{"formula": "a 3-atom Bi cluster on Ti(0001)", "case": "lowest flat-lying form", "xc": "GGA-PBEsol", "remark": "the program warned about an electronic state; the slab's magnetism may be an artefact", "min. d(Bi–Bi), intracluster [Å]": 3.47, "shortest bond length to surface Ti [Å]": 2.74, "cluster-projected net spin moment, Hirshfeld scheme [μB]": 0.0, "E_adh, frozen free-cluster reference (positive = bound) [eV]": 10.05}
{"formula": "gaseous TaCl4(NH2)", "case": "name: amidotetrachlorotantalum", "xc": "binary-encounter-Bethe (BEB) theory on Hartree-Fock orbitals with an ωB97M-V threshold", "remark": "not checked against measurements; Hartree-Fock's electronic state may differ from DFT's", "maximum total electron ionization cross section σ_max [Å²]": 17.9, "incident electron energy at maximum ionization cross section [eV]": 74}